r2SCAN+D3(BJ)-ATM run on RbAgPtF6 (space group P312), O substituting for F, 5.56% O finished: net spin magnetisation per cell = 1 μB, maximum spin magnetic moment on a single atom = 0.460 μB
LDA run on cinnabar cadmium telluride, substitutional P on the Cd site, 1 in 12 (remark: doubtful) finished: net spin magnetisation per cell = 0.323 μB, maximum spin magnetic moment on a single atom = 0.058 μB
r2SCAN run on Ca2LaRuO6 (space group Pc, no. 7), substitutional N on the O site (site 4 of 6), 1 in 24 (remark: not the ground state) finished: net spin magnetisation per cell = 9 μB, maximum spin magnetic moment on a single atom = 1.787 μB
rev-vdW-DF2 run on thortveitite-type scandium pyrogermanate (space group C2/m, no. 12), substitutional Bi on the Ge site, 1 in 6 finished: net spin magnetisation per cell = 0.999 μB, maximum spin magnetic moment on a single atom = 0.197 μB
PBEsol run on epsilon-FeSi (space group P213), V substituting for Si, 1 in 16 finished: net spin magnetisation per cell = 0.985 μB, maximum spin magnetic moment on a single atom = 0.329 μB
PBEsol run on scheelite-type BaMoO4 (space group I41/a), Pb substituting for Mo, 1 in 4 finished: net spin magnetisation per cell = 2 μB, maximum spin magnetic moment on a single atom = 0.356 μB
HSE06 run on americium oxybromide, substitutional Y on the Am site in a sheet, 12.5% Y finished: net spin magnetisation per cell = 42 μB, maximum spin magnetic moment on a single atom = 5.974 μB
r2SCAN run on LiAlSi2O6 (space group C222, no. 21), substitutional Ge on the Al site, 1 in 4 finished: net spin magnetisation per cell = 1 μB, maximum spin magnetic moment on a single atom = 0.287 μB